Computed values

We ran r2SCAN meta-GGA on ordered BeGe0.25Si0.75N2 [P1] and found that its shear modulus G is 179 GPa and its E is 426 GPa.
When Hf4Pd7Zn4 [P-43m] is calculated with r2SCAN meta-GGA, the shear modulus G is 30 GPa and the E is 84 GPa.
We ran r2SCAN meta-GGA on BaO [P-6m2] and found that its shear modulus G is 20 GPa and its E is 56 GPa. Experimentally, BaO (Fm-3m) has a shear modulus of 36.7 GPa.
We ran r2SCAN meta-GGA on Ca3LaH9 [Cm] and found that its shear modulus G is 35 GPa and its E is 85 GPa.
When MnP-type FeAs [Pnma] is calculated with r2SCAN meta-GGA, the shear modulus G is 87 GPa and the E is 200 GPa.
When Cd1 La2 Na2 O12 Sr1 Te2 [P1] is calculated with r2SCAN meta-GGA, the shear modulus G is 49 GPa and the E is 124 GPa.
When Al1 Cd2 Li1 S4 [P21] is calculated with r²SCAN+rVV10, the shear modulus G is 19 GPa and the E is 50 GPa.
When Cu4 Ga3 Ni1 Te8 [P-4] is calculated with r2SCAN meta-GGA, the shear modulus G is 25 GPa and the E is 64 GPa.
When Bi1 Pt2 Sb3 [R-3] is calculated with r2SCAN meta-GGA, the shear modulus G is 59 GPa and the E is 150 GPa.
We ran r2SCAN meta-GGA on Cu1 Hf2 N4 Sc1 [Cmmm] and found that its shear modulus G is 135 GPa and its E is 337 GPa.
We ran r2SCAN meta-GGA on Ca6 Ge1 O8 [Fm-3m] and found that its shear modulus G is 76 GPa and its E is 186 GPa.
We ran r²SCAN+rVV10 on Cs6 F8 Te1 Zr1 [Fm-3m] and found that its shear modulus G is 13 GPa and its E is 32 GPa.